Simulation summary

Ni-Pt-Al compound NiPtAl₄ (P4/mmm); WC (remark: doubtful: it includes the strain energy of another functional's geometry); energy of mixing ΔE_mix (reference states: PtAl₂ and NiAl₂, both in space group Fm3̄m) 5.931 meV/atom